Simulation summary

Within r2SCAN meta-GGA, V2Ni9Ge [P4/mmm] is found to have an average volume per atom of 11.0 Å³/atom.
Within r2SCAN meta-GGA, MgScZr2N4 [Imma] is found to have an average volume per atom of 11.6 Å³/atom.